Computed values

wurtzite aluminium nitride [P6₃mc, #186], carbon-hafnium pair (CN–HfAl), charge -1, spin 1/2, about Cs symmetry, nucleus: Al with 1 C at 1.90 Å and 3 N at 1.90 to 1.91 Å, 3.22 Å from the atom with the most spin
functional: r²SCAN on HSE06 geometries
quadrupole coupling eQVzz/h of ²⁷Al: -7.05 MHz
net spin on the atom (in its Voronoi cell): 0.007 electrons

α-aluminium oxide, germanium-silicon pair (GeAl–SiAl), charge -1, spin 1/2, about C3 symmetry, nucleus: Al with 6 O at 1.84 to 2.01 Å, 4.47 Å from the atom with the most spin, mean of 3 alike
functional: DD-PBE0 on HSE06 geometries
remark: this charge is never the stable one
quadrupole coupling eQVzz/h of ²⁷Al: 2.54 MHz
net spin on the atom (in its Voronoi cell): 0.002 electrons